DFT results

When LiKH2O2 (Amm2) (P = 6 GPa) is calculated with DFT-LDA, the calculated minimum direct energy gap is 3.418 eV.